Calculated properties

HfTe$_{3}$Se (space group #40); GGA-PBEsol; bulk modulus 30 GPa
Pd$_{5}$Ag$_{2}$Cu$_{2}$Sn$_{3}$ (space group #44); PET-MAD-S 1.6 (machine-learned potential); energy of formation -0.25 eV per atom
Y$_{3}$N$_{2}$ (space group #166), (11$\bar{2}$0) face, 5.2 Å film; HSE03; density of states within about 0.2 eV of the Fermi level 0.654 states/eV per atom
Hf$_{4}$ZrSSe$_{9}$ (space group #156), V$_{Se}^{×}$ center (site 3 of 9), 45-atom cell, from the pure elements; PET-OMat-S+D3(BJ) (machine-learned potential); defect formation energy 3.38 eV
Ti$_{2}$Pd$_{2}$Ag, slab cut parallel to the (100) plane, about 15 Å thick (on the ordered crystal's own axes), with Au for the outermost Pd; HISS; density of states within about 0.2 eV of the Fermi level 0.394 states/eV per atom; spin polarisation near the Fermi level -3.78 %; largest spin moment on one atom 1.568 μB
AgAsS (space group Pnma), Bi substituting for As, 1 in 8; SOGGA; substitution energy 0.11 eV
YTi$_{2}$Co$_{2}$ (space group #139); r²SCAN; lattice constant a 4.135 Å; lattice constant c 9.787 Å; density 6.004 g/cm³; mean distance to the nearest neighbour 2.503 Å; shortest distance between two atoms 2.235 Å
Na$_{6}$CrFeSi$_{2}$C$_{2}$O$_{14}$ (space group #6); BEEF-vdW (remark: not the ground state; doubtful: it includes the strain energy of another functional's geometry); energy of formation -2.03 eV per atom
Ni$_{3}$Al (space group #59), (001) face, 12.8 Å film; HSE; density of states within about 0.2 eV of the Fermi level 0.430 states/eV per atom
Ca5Au4Ge (space group P4/mmm), (110) surface, 10.0 Å film; r²SCAN; surface energy 0.70 J/m²
ordered Sr$_{0.8}$Ca$_{0.2}$Te (space group #139), (110) face, 9.8 Å film; GGA-PBEsol; surface energy 0.33 J/m²
Co8InGaAl6 (space group Fmmm); r²SCAN; density of states within about 0.4 eV of the Fermi level 0.511 states/eV per atom; energy of mixing from Co4GaAl3 and Co4InAl3 in the Pmmm structure 9.510 meV/atom